Computed values

Formula & Symmetry & Case & Functional & Remark & E$_{vac}$ − E$_{VBM}$ [eV] \\
\hline
ScLuLa$_2$O$_6$ (11$\bar{2}$0) surface & #156 & film thickness 3.7 Å & SOGGA & - & 3.90 \\
SnPbMgSe$_3$ (11$\bar{2}$0) surface & #156 & film thickness 4.1 Å & DFT-r2SCAN & - & 5.26 \\
MnKRbF$_6$ (110) surface & #216 & film thickness 11.8 Å & vdW-DF-C09 & - & 6.66 \\
PoSbBr & #156 & atomically thin sheet, N = 2 layers & rVV10 & doubtful & 6.56 \\
Cu$_2$SiSe$_3$ (010) surface & #9 & film thickness 11.6 Å & PBEsol+U & - & 5.43 \\
Al$_3$GaAs$_3$Sb (11$\bar{2}$0) surface & #156 & film thickness 10.2 Å & TPSS & - & 5.07 \\
SnLiBr$_3$ & #36 & atomically thin sheet, N = 2 layers & HSE12 & - & 7.03 \\
Hf$_3$N$_4$ (001) surface & #12 & film thickness 16.2 Å & HSEsol & - & 5.87 \\
SrMnTeO6 & P312 & (11-20) surface, 5.1 Å film & BEEF-vdW & - & 6.24 \\
MnCs$_2$Br$_6$ (111) surface & #225 & film thickness 12.2 Å & r2SCAN+rVV10 & - & 6.30 \\
SnAg$_2$RaSe$_4$ (001) surface & #23 & film thickness 8.5 Å & HISS & - & 6.01 \\
LuCa$_2$SbO$_6$ (11$\bar{2}$0) surface & #148 & film thickness 5.7 Å & DFT-r2SCAN & - & 5.62 \\
GaAuAg$_2$F$_6$ (010) surface & #12 & film thickness 12.8 Å & DFT-HSE06 & - & 7.50 \\
AuRbSeS$_2$ (100) surface & #15 & film thickness 9.1 Å & sX-LDA & doubtful: the cells may differ in a second way, such as a distortion that only some of them made, so their differences needn't come from the stated change & 5.34 \\
Cs4HgP2 & R-3m & (11-20) surface, 12.2 Å film & DFT-r2SCAN & - & 2.12 \\
MgBaF$_4$ (010) surface & #63 & film thickness 14.4 Å & DFT-HSE06 & - & 9.71 \\